{"formula": "BSeF", "sg": "#38", "case": "constrained to the BSF lattice", "xc": "rVV10", "remark": "without LO-TO splitting", "highest-frequency Γ mode without LO–TO splitting [1/cm]": 1290}
{"formula": "Ag₂SiS₃", "sg": "#9", "xc": "PBEsol", "remark": "doubtful", "orientationally averaged effective hole mass (harmonic average) [m_e]": 0.766}
{"formula": "CsRbOsO2F4", "sg": "Cm", "case": "-3% biaxial strain in the (001) plane", "xc": "HSE06", "calculated band gap [eV]": 3.1}
{"formula": "SrCaAl", "sg": "P4/nmm", "xc": "HSE06", "remark": "without LO-TO splitting", "highest-frequency Γ mode without LO–TO splitting [1/cm]": 208}